First-principles data

Q: What does GGA-PBEsol give for a neutral Sc vacancy (next to 2 C, 1 P and 3 Se) in Sc6C2PSe3 (P-1) (36-atom cell, from the pure elements)?
A: The formation energy is 5.03 eV.

Q: What does HSE12s give for a (010)-oriented surface of cementite-type Cr3C (16.5 Å thick film)?
A: The density of states within about 0.2 eV of the Fermi level is 0.548 states/eV per atom.

Q: What does AM05 give for a neutral C vacancy (next to 1 Cr, 3 Hf and 2 Ti) in Hf4TiCrC4 (C2/m) (30 atoms per supercell, pure elements as reference) (remark: doubtful: it includes the strain energy of another functional's geometry)?
A: The formation energy is 2.07 eV.

Q: What does GGA-PBEsol give for a neutral Cu vacancy in Ti2Rh3Cu (P-3m1) (cell size N_atoms = 36)?
A: The density of states within about 0.4 eV of the Fermi level is 0.436 states/eV per atom.